First-principles data

When an O vacancy with 2 added F atoms near the amorphous Al2O3/bixbyite In2O3(001) interface (0.0 Å away from interface 1, within the bixbyite In2O3) is calculated with HSE06 (remark: one site in one model; not checked against measurements), the binding energy (positive if bound) relative to 2 separate atoms of interstitial F 7.2 Å into the bixbyite In2O3 (Fermi level at the VBM of bixbyite In2O3) is 5.88 eV and the binding energy (positive if bound) relative to 2 separate atoms of interstitial F 7.2 Å into the bixbyite In2O3 (Fermi level at mid-gap of bixbyite In2O3) is 5.88 eV.